Task: estimate the PBE0-D4//rev-vdW-DF2 result for solid Mn(C5H4tBu)2 (molecular crystal, space group P21/c, Z = 2 in the primitive cell) (remark: the same calculation in rev-vdW-DF2 missed its lab check on differences between like compounds; melting and decomposition are ignored; this method overstates metal-organics' vapor pressures, on average over tenfold).
Answer: base-10 logarithm of the vapor pressure in Pa at 25 °C 1.8, base-10 logarithm of the vapor pressure in Pa at 50 °C 3.0, base-10 logarithm of the vapor pressure in Pa at 100 °C 4.8, base-10 logarithm of the vapor pressure in Pa at 150 °C 6.3 and sublimation temperature at 1 Torr vapor pressure 305 K

Task: estimate the rev-vdW-DF2 result for Os₃(CO)₉Se₂(cr) (molecular crystal, space group P1̄, Z = 2 in the primitive cell) (remark: this method missed its lab check on differences between like compounds; melting and decomposition are ignored; this method overstates metal-organics' vapor pressures, on average over tenfold; this functional's sublimation energies depend on the pseudopotentials).
Answer: base-10 logarithm of the vapor pressure in Pa at 25 °C -1.6, base-10 logarithm of the vapor pressure in Pa at 50 °C 0.0, base-10 logarithm of the vapor pressure in Pa at 100 °C 2.4, base-10 logarithm of the vapor pressure in Pa at 150 °C 4.3 and sublimation temperature at 1 Torr vapor pressure 366 K

Q: What does r2SCAN-D4//rev-vdW-DF2 give for solid Mn(C6H5O)(CO)3 (C6H5O has SMILES [O-]C=C1C=CC=C1) (molecular crystal, space group P21/c, Z = 4 in the primitive cell) (remark: the same calculation in rev-vdW-DF2 missed its lab check on differences between like compounds; melting and decomposition are ignored; this method overstates metal-organics' vapor pressures, on average over tenfold)?
A: The base-10 logarithm of the vapor pressure in Pa at 25 °C is 0.3, the base-10 logarithm of the vapor pressure in Pa at 75 °C is 2.6, the base-10 logarithm of the vapor pressure in Pa at 125 °C is 4.3 and the sublimation temperature at 1 Torr vapor pressure is 336 K.

Task: estimate the r2SCAN+rVV10//rev-vdW-DF2 result for solid Cu2(C6H6F9O3P)4(O2CCF3)2 (C6H6F9O3P has SMILES FC(F)(F)COP(OCC(F)(F)F)OCC(F)(F)F) (molecular crystal, SG P21/c, 2 f.u./primitive cell, disordered structure treated as ordered) (remark: the same calculation in rev-vdW-DF2 missed its lab check on differences between like compounds; melting and decomposition are ignored; a very soft mode may overstate the entropy and pressure).
Answer: base-10 logarithm of the vapor pressure in Pa at 25 °C -14.6, base-10 logarithm of the vapor pressure in Pa at 150 °C -3.9, base-10 logarithm of the vapor pressure in Pa at 200 °C -1.2, base-10 logarithm of the vapor pressure in Pa at 250 °C 1.0 and sublimation temperature at 1 Torr vapor pressure 555 K